First-principles data

formula  symmetry  case  method  E_form [eV]
Sn2Ge5Se3Te4  No. 1  neutral missing tin atom (next to 2 Se and 4 Te), 28-atom supercell, referenced to the pure elements  DFT-PBEsol  1.1
Sb4S3Se3  P21/m  neutral Sb vacancy (next to 3 S and 3 Se), 40-atom cell, from the pure elements  r2SCAN+D3(BJ)  2.8